We ran r²SCAN on the recoil ejection of F from the surface of aminated monoclinic HfO2(001), with 3.8 bridging NH2 and 3.8 bridging OH per nm², then modified (added HF: 0.9 per nm²) (kick along the outward normal to the F atom, which has 2 F-Hf bonds to the surface and lies 1.60 Å below the highest atom, 1.06 nm² cell at 0 K) (remark: not checked against measurements) and found that its vertical dissociation energy for removing a neutral fluorine atom at fixed geometry is 7.45 eV.

We ran RPBE on r2SCAN geometries on the recoil ejection of H from the surface of bare p(2×2) buckled-dimer (100) surface of silicon modified by adding 1.7 HCl per square nanometer (H coordinated to 1 Si of the surface, topmost atom 0.51 Å higher, H kicked straight out along the normal, lateral cell area 1.18 nm², 0 K) (remark: the same calculation in r2SCAN missed its lab check on differences between elements' cohesive energies) and found that its vertical dissociation energy for removing a neutral hydrogen atom at fixed geometry is 3.34 eV.